How well do first-principles methods describe TbAl (Pbcm)?

### Density
| source | value | notes |
|---|---|---|
| lab | 6.621 g/cm³ | X-ray density |
| r²SCAN | 6.59 g/cm³ | calculated |